Simulation summary

Ba2 Bi1 Sb1 (space group Amm2, #38)
functional: r2SCAN+rVV10
plasma frequency: 1.43 eV
rms Fermi velocity: 3.56 ×10⁵ m/s
resistivity times mean free path: 92.9 ×10⁻¹⁶ Ω m²
lowest plasma frequency: 0.77 eV
highest plasma frequency: 2.20 eV
resistivity times mean free path along best axis: 42.9 ×10⁻¹⁶ Ω m²

Ca3 N3 W1 (space group P63/m, #176)
functional: r2SCAN
net moment: 0.14 μB per atom

Al3 Au6 Y2 (space group R-3c, #167)
functional: r2SCAN
states at the Fermi level: 0.40 per eV per atom

Al1 Ge1 Na1 (space group P4/nmm, #129)
functional: r2SCAN
nearest neighbours (Al–Ge): 2.60 Å
nearest neighbours (Na–Ge): 3.13 Å

In2 Li2 S6 Si1 (space group Cc, #9)
functional: r2SCAN
mean Bader charge (Li): 0.90 e
mean Bader charge (In): 1.37 e
mean Bader charge (Si): 2.73 e
mean Bader charge (S): -1.21 e

Ag2HgSnSe3S (space group Cm)
functional: r2SCAN+rVV10
electrons per atom (filled shells, Sn 5p): 2.0
electrons per atom (filled shells, Se 4p): 4.7
band centre from the valence band top (filled shells, Se 4p): -2.89 eV
electrons per atom (filled shells, S 3p): 4.8
band centre from the valence band top (filled shells, S 3p): -3.25 eV

Cs1 Na2 P1 S4 (space group I-42m, #121)
functional: r2SCAN+rVV10
electron mass (in the ab plane): 0.94 m_e
electron mass (along c): 0.56 m_e

KEuW2O8 (space group C2/c)
functional: r2SCAN
bulk over shear modulus: 2.18
longitudinal sound speed: 4.61 km/s
transverse sound speed: 2.46 km/s
mean sound speed: 2.75 km/s
Debye temperature: 343 K
minimum lattice thermal conductivity: 0.93 W/(m K)